monoclinic HfO2 [P21/c], technetium substituting for hafnium, charge 0, spin 3/2, about C1 symmetry, nucleus: Hf with 7 O at 2.04 to 2.22 Å, 3.17 Å from the atom with the most spin
functional: HSE
remark: hardly checked against measurements for such a metal; the isotropic part lacks core polarization
isotropic ¹⁷⁷Hf hyperfine coupling a: 9.98 MHz
axial ¹⁷⁷Hf hyperfine coupling b (A∥ = a + 2b): 0.47 MHz

HZO [Pc, monoclinic], Pt_Hf defect, polar orthorhombic phase, Hf and Zr in alternate (001) planes, charge -1, spin 1/2, about C1 symmetry, nucleus: Hf with 7 O at 2.06 to 2.25 Å, 3.57 Å from the atom with the most spin
functional: r2SCAN on HSE06 geometries
remark: hardly checked against measurements for such a metal; the isotropic part lacks core polarization
isotropic ¹⁷⁷Hf hyperfine coupling a: -1.77 MHz
axial ¹⁷⁷Hf hyperfine coupling b (A∥ = a + 2b): 0.33 MHz